First-principles data

Formula & Symmetry & Theory & Result \\
\hline
Ba$_{4}$PtCu & P2/m, monoclinic & r2SCAN+rVV10 & E$_{exfol}$ 30.7 meV/Å²; exfoliation energy 188 meV/atom; monolayer DOS at E$_{F}$ 0.82 per eV per atom; work function W of the 2D sheet 2.55 eV; monolayer thickness t (top to bottom atomic plane) 3.32 Å \\
NbNi$_{2}$TeSe$_{2}$ & P2$_{1}$/m, monoclinic & r2SCAN+rVV10 & E$_{exfol}$ 22.1 meV/Å²; exfoliation energy 69 meV/atom; E$_{exf}$ (lower-energy stacking) 24.2 meV/Å²; monolayer DOS at E$_{F}$ 0.28 per eV per atom; work function W of the 2D sheet 4.98 eV \\
PbI$_{2}$ & P6$_{3}$mc, hexagonal & r2SCAN+rVV10 & E$_{exfol}$ 11.3 meV/Å²; exfoliation energy 68 meV/atom; monolayer ionization potential 6.62 eV \\
Cd$_{3}$GeCl$_{8}$ & R-3m, rhombohedral & r2SCAN+rVV10 & E$_{exfol}$ 12.0 meV/Å²; exfoliation energy 51 meV/atom; monolayer ionization potential 7.12 eV; electron affinity E$_{EA}$ of the free-standing monolayer 3.53 eV \\
MoNCl3 & P-1 & r2SCAN+rVV10 & E$_{exfol}$ 10.5 meV/Å²; exfoliation energy 38 meV/atom; monolayer ionization potential 8.03 eV; electron affinity E$_{EA}$ of the free-standing monolayer 6.04 eV; monolayer thickness t (top to bottom atomic plane) 5.97 Å \\
BaAg$_{2}$MnBr$_{8}$ & P-1, triclinic & r2SCAN+U+rVV10 & E$_{exfol}$ 14.3 meV/Å²; exfoliation energy 73 meV/atom; monolayer ionization potential 6.86 eV; electron affinity E$_{EA}$ of the free-standing monolayer 6.37 eV \\
FeCrTe$_{4}$ & P2/m, monoclinic & r2SCAN+rVV10 & E$_{exfol}$ 25.9 meV/Å²; exfoliation energy 113 meV/atom; exfoliation energy of the unrelaxed monolayer 32.7 meV/Å²; monolayer DOS at E$_{F}$ 0.45 per eV per atom; work function W of the 2D sheet 5.12 eV \\
InS & R3m, rhombohedral & r2SCAN+rVV10 & E$_{exfol}$ 15.5 meV/Å²; exfoliation energy 50 meV/atom; monolayer ionization potential 6.67 eV; electron affinity E$_{EA}$ of the free-standing monolayer 4.36 eV \\
SnSbSe$_{3}$ & P2$_{1}$/m, monoclinic & r2SCAN+rVV10 & E$_{exfol}$ 20.6 meV/Å²; exfoliation energy 57 meV/atom; E$_{exf}$ (lower-energy stacking) 21.1 meV/Å²; monolayer DOS at E$_{F}$ 0.47 per eV per atom; work function W of the 2D sheet 5.22 eV \\
VPS$_{4}$ & C2/m, monoclinic & r2SCAN+rVV10 & E$_{exfol}$ 16.7 meV/Å²; exfoliation energy 55 meV/atom; monolayer ionization potential 5.88 eV; electron affinity E$_{EA}$ of the free-standing monolayer 5.24 eV \\
HfNBr & Pmmn, orthorhombic & r2SCAN+rVV10 & E$_{exfol}$ 14.6 meV/Å²; exfoliation energy 35 meV/atom; monolayer ionization potential 6.39 eV; electron affinity E$_{EA}$ of the free-standing monolayer 3.86 eV \\
MnRhBi$_{3}$ & Cmmm, orthorhombic & r2SCAN+rVV10 & E$_{exfol}$ 33.0 meV/Å²; exfoliation energy 120 meV/atom; monolayer DOS at E$_{F}$ 0.46 per eV per atom; work function W of the 2D sheet 3.95 eV; monolayer thickness t (top to bottom atomic plane) 4.40 Å \\
C$_{5}$H$_{3}$CuN$_{5}$O$_{2}$ & C2/c, monoclinic & r2SCAN+rVV10 & E$_{exfol}$ 17.1 meV/Å²; exfoliation energy 30 meV/atom; monolayer ionization potential 4.69 eV; electron affinity E$_{EA}$ of the free-standing monolayer 3.84 eV; monolayer thickness t (top to bottom atomic plane) 6.98 Å \\
NbTeSe & P3m1, trigonal & r2SCAN+rVV10 & E$_{exfol}$ 24.8 meV/Å²; exfoliation energy 92 meV/atom; monolayer DOS at E$_{F}$ 0.49 per eV per atom; vacuum potential jump across the isolated layer 0.54 eV; single-layer total magnetization 0.46 μB per formula unit \\
PbO & Fmm2 & r2SCAN+rVV10 & E$_{exfol}$ 11.9 meV/Å²; exfoliation energy 36 meV/atom; E$_{exf}$ (lower-energy stacking) 22.7 meV/Å² \\
SbSe$_{2}$ & C2/m, monoclinic & r2SCAN+rVV10 & E$_{exfol}$ 19.8 meV/Å²; exfoliation energy 107 meV/atom; monolayer ionization potential 5.25 eV \\
CsHg$_{2}$F$_{7}$ & Cmmm, orthorhombic & r2SCAN+rVV10 & E$_{exfol}$ 42.0 meV/Å²; exfoliation energy 117 meV/atom; exfoliation energy of the unrelaxed monolayer 54.6 meV/Å²; monolayer DOS at E$_{F}$ 0.23 per eV per atom; work function W of the 2D sheet 7.44 eV \\
Ba(SCN)Cl·H$_{2}$O & Pnma, orthorhombic & r2SCAN+rVV10 & E$_{exfol}$ 34.6 meV/Å²; exfoliation energy 60 meV/atom; exfoliation energy of the unrelaxed monolayer 42.5 meV/Å²; monolayer ionization potential 6.32 eV \\
Ca$_{2}$RhAl & R3m, rhombohedral & r2SCAN+rVV10 & E$_{exfol}$ 46.6 meV/Å²; exfoliation energy 176 meV/atom; monolayer DOS at E$_{F}$ 0.70 per eV per atom; work function W of the 2D sheet 2.93 eV; monolayer thickness t (top to bottom atomic plane) 3.78 Å \\
LaMgGeBr & R-3m, rhombohedral & r2SCAN+rVV10 & E$_{exfol}$ 12.8 meV/Å²; exfoliation energy 28 meV/atom; monolayer ionization potential 4.90 eV; electron affinity E$_{EA}$ of the free-standing monolayer 3.72 eV \\
Ca2AtBr3 & R-3m & r2SCAN+rVV10 & E$_{exfol}$ 9.4 meV/Å²; exfoliation energy 50 meV/atom; monolayer ionization potential 7.07 eV; electron affinity E$_{EA}$ of the free-standing monolayer 2.56 eV \\
UBr2Cl & Cmcm & r2SCAN+rVV10 & E$_{exfol}$ 14.7 meV/Å²; exfoliation energy 68 meV/atom; monolayer ionization potential 4.64 eV; electron affinity E$_{EA}$ of the free-standing monolayer 3.81 eV \\
Ge$_{2}$Sb$_{2}$Te$_{5}$ & P-3m1, trigonal & r2SCAN+rVV10 & E$_{exfol}$ 20.2 meV/Å²; exfoliation energy 35 meV/atom; monolayer ionization potential 4.92 eV \\
CdCl$_{2}$ & P-3m1, trigonal & r2SCAN+rVV10 & E$_{exfol}$ 11.9 meV/Å²; exfoliation energy 50 meV/atom; E$_{exf}$ (lower-energy stacking) 12.2 meV/Å²; monolayer ionization potential 8.35 eV; electron affinity E$_{EA}$ of the free-standing monolayer 3.66 eV \\
Ba6Pt2As & C2/m & r2SCAN+rVV10 & E$_{exfol}$ 31.8 meV/Å²; exfoliation energy 196 meV/atom; monolayer DOS at E$_{F}$ 0.44 per eV per atom; work function W of the 2D sheet 2.61 eV; monolayer thickness t (top to bottom atomic plane) 3.34 Å \\
FrCoP & C2/m & r2SCAN+rVV10 & E$_{exfol}$ 14.9 meV/Å²; exfoliation energy 40 meV/atom; monolayer DOS at E$_{F}$ 0.50 per eV per atom; work function W of the 2D sheet 2.18 eV; single-layer total magnetization 0.09 μB per formula unit \\
GaTe & P6$_{3}$/mmc, hexagonal & r2SCAN+rVV10 & E$_{exfol}$ 14.5 meV/Å²; exfoliation energy 52 meV/atom; monolayer ionization potential 5.53 eV \\
TaRhS4 & Pmn21 & r2SCAN+rVV10 & E$_{exfol}$ 21.1 meV/Å²; exfoliation energy 69 meV/atom; monolayer ionization potential 6.18 eV \\
InSe & R3m, rhombohedral & r2SCAN+rVV10 & E$_{exfol}$ 15.2 meV/Å²; exfoliation energy 53 meV/atom; monolayer ionization potential 6.27 eV; electron affinity E$_{EA}$ of the free-standing monolayer 4.20 eV \\
Ba2Rh & P63mc & r2SCAN+rVV10 & E$_{exfol}$ 25.7 meV/Å²; exfoliation energy 150 meV/atom; monolayer DOS at E$_{F}$ 0.81 per eV per atom; work function W of the 2D sheet 2.24 eV; monolayer thickness t (top to bottom atomic plane) 3.17 Å \\
AgTiPS$_{5}$ & P-1, triclinic & r2SCAN+rVV10 & E$_{exfol}$ 13.9 meV/Å²; exfoliation energy 47 meV/atom; monolayer ionization potential 6.35 eV; electron affinity E$_{EA}$ of the free-standing monolayer 5.28 eV \\
Ta$_{2}$W$_{2}$O$_{11}$ & R-3m, rhombohedral & r2SCAN+rVV10 & E$_{exfol}$ 37.1 meV/Å²; exfoliation energy 68 meV/atom; monolayer ionization potential 9.26 eV \\